HSE06+D3(BJ) predicts that C7H7ClO4 in P-1 (at 0.5 GPa) has a theoretical direct gap Eg,dir of 3.890 eV.